Within HISS, Ga$_{2}$PtSr in No. 166 is found to have a N(E) within ~0.2 eV of E$_{F}$ of 0.639 states/eV per atom and an average Fermi velocity of 4.872 10⁵ m/s.

Within optB88-vdW, VZrB$_{4}$ in No. 71 is found to have a N(E) within ~0.2 eV of E$_{F}$ of 0.400 states/eV per atom.